DFT results

Within GGA-PBEsol, orthorhombic Ra2AgAu (Amm2, #38) is found to have a logarithmic mean energy of the phonons that couple of 6.2 meV and a product of λ and the phonons' mean square energy of 15 meV². orthorhombic BaNb2O5 (Pmma, #51) was studied in r2SCAN meta-GGA, where its width of the clear window above the lowest plasmon equals 1.90 eV, its width of the hyperbolic range of photon energy equals 0.36 eV, its chroma C* equals 37, its lightness L* equals 64, its redness a* equals -3 and its yellowness b* equals 37.